| Compound | Case | Method | Remark | Adsorption energy difference from the bare surface (positive if weaker) [eV] |
|---|---|---|---|---|
| CH₂OH on Rh(111) in the presence of preadsorbed EtCp (1.9 ligands/nm²) | 1.57 nm² cell | rev-vdW-DF2 | this method missed its lab check on clean surfaces; the clean surface's cell may differ in width | 0.12 |
| Cu(dmap)2 adsorbed on Al-terminated θ-CuAl2(001) precovered with 1.1 dmap per nm² | 1.83 nm² cell, dmap: 1-dimethylamino-2-propoxide | r²SCAN+rVV10//rev-vdW-DF2 | the same calculation in rev-vdW-DF2 missed its lab check on clean surfaces; the surface itself rearranges; a bond is so stretched that an adsorbate may be little more than its pieces; the clean surface was searched harder than the layer; it binds differently on the clean surface | 0.77 |
| CH₃ on Cp-precovered Ru(0001) (1.3 Cp/nm²) | 1.59 nm² cell | rev-vdW-DF2 | this method missed its lab check on clean surfaces; the clean surface's cell may differ in width | 0.10 |
| HI adsorbed on the Mo(110) surface precovered with 1.7 × 10^14 C₆H₆/cm² | 1.75 nm² cell | rev-vdW-DF2 | this method missed its lab check on clean surfaces; an adsorbed state may be short-lived; the clean surface's cell may differ in width | 0.01 |
| SiH3CH3 adsorbed on Si-terminated MnP-type RhSi(011) (axes b < a < c) precovered with 4.4 PF3 per nm² | 1.58 nm² cell | rev-vdW-DF2 | this method missed its lab check on clean surfaces; it binds differently on the clean surface | 0.20 |
| TiF₄ on F-precovered (17.5 nm⁻²) Al-terminated γ-TiAl(110) | 1.37 nm² cell | optB88-vdW//rev-vdW-DF2 | the same calculation in rev-vdW-DF2 missed its lab check on clean surfaces; the surface itself rearranges; the layer rearranges into a lower form than its reference; an adsorbed state may be short-lived; the layer has a lower arrangement that the search missed; the search may have missed a lower arrangement of the layer; may include a further rebuilding of the surface; it binds differently on the clean surface | 2.20 |
| NiCp(NO) adsorbed on Ni-terminated δ-Ni2Si(100) (axes b < a < c) precovered with 13.4 Si per nm² | 1.05 nm² cell | rev-vdW-DF2 | this method missed its lab check on clean surfaces; an adsorbed state may be short-lived; an adsorbate's ring lies on the surface, and has nearly left its metal; it binds differently on the clean surface | 0.15 |
| Ir(hfac)(CO)2 adsorbed on Ir(211) precovered with 5.5 CH3 per nm² | 1.82 nm² cell, hfac: hexafluoroacetylacetonate | r²SCAN+rVV10//rev-vdW-DF2 | the same calculation in rev-vdW-DF2 missed its lab check on clean surfaces; an adsorbed state may be short-lived | 1.62 |